Computed values

Task: estimate the HSE06@PBE result for CaMg2As2 in P-3m1.
Answer: calculated E_gap 2.0 eV

Task: estimate the PBE+D3(BJ) result for Hf2SSe2Te in P3m1 (+2.25% shear strain between [11-20] and [0001]) (remark: doubtful).
Answer: DOS near EF (about ±0.2 eV) 0.196 states/eV per atom

Task: estimate the DFT-LDA result for ZrNb3Si4 in Pm.
Answer: DOS near EF (about ±0.2 eV) 0.567 states/eV per atom

Q: What does DFT (PBE) give for monoclinic AlNbO4 (under biaxial strain of -1.5% in the (001) plane)?
A: The strain energy per atom is 6.324 meV per atom and the average in-plane stress (σxx + σyy)/2 (tensile > 0) is -5.726 GPa.

Task: estimate the DFT (PBE) result for WMo2Si6 in C222 ([010] axis strained uniaxially by -4.5%).
Answer: strain energy per atom 37.11 meV per atom and σ (uniaxial, tension positive) -20.66 GPa

Q: What does PBE+D3 give for Mg2AuCu3 in R-3m (under biaxial strain of +0.75% in the (0001) plane)?
A: The calculated E_gap is 0.0 eV.

Q: What does DFT (PBE) give for MnFePtNi9 in P4mm?
A: The DOS near EF (about ±0.4 eV) is 1.113 states/eV per atom, the spin polarization P close to the Fermi level is -33.59 % and the largest local magnetic moment (spin contribution) is 3.097 μ_B.

Q: What does PBE+D3(BJ) give for TiMoSe2Te2 in P-6m2?
A: The heat of formation is -0.6 eV/atom.

Task: estimate the optB88-vdW result for ZrSnS2Se2 in P2/m (under biaxial strain of -1.5% in the (100) plane).
Answer: DOS near EF (about ±0.2 eV) 0.184 states/eV per atom

Task: estimate the PBEsol+SOC result for TiN in Fm-3m (on the lattice of ZrN).
Answer: DOS near EF (about ±0.2 eV) 0.565 states/eV per atom and Fermi velocity averaged over the Fermi surface 5.618 10⁵ m/s

Q: What does MACE-MPA-0 (machine-learned potential) give for ZrSi2Ge3 in I-4m2?
A: The elastic stiffness constant C11 is 79.56 GPa, the elastic stiffness constant C12 is 31.27 GPa, the elastic stiffness constant C13 is 56.23 GPa, the elastic stiffness constant C33 is 113.4 GPa and the elastic stiffness constant C44 is -7.98 GPa.

Q: What does DFT (PBEsol) give for Gd3La3Ga2O10 in Fmm2?
A: The heat of formation is -2.8 eV/atom.

Q: What does DFT (PBEsol) give for Ti3Hf2C2N3 in Imm2 (under biaxial strain of +2% in the (001) plane)?
A: The calculated E_gap is 0.0 eV.

Task: estimate the AM05 result for Fe3PtNi4 in R-3m (under biaxial strain of +2.25% in the (0001) plane).
Answer: DOS near EF (about ±0.2 eV) 1.063 states/eV per atom, spin polarization P close to the Fermi level -69.96 % and largest local magnetic moment (spin contribution) 2.630 μ_B

Task: estimate the DFT (PBE) result for Er3Nd5CoGa3 in P63mc.
Answer: heat of formation -0.4 eV/atom

Task: estimate the PET-OMAD-S+D3(BJ) (machine-learned potential) result for ordered Ga0.75Al0.25P0.75As0.25 in Amm2 ([100] axis strained uniaxially by -1.2%).
Answer: cell volume per atom 20 A^3/atom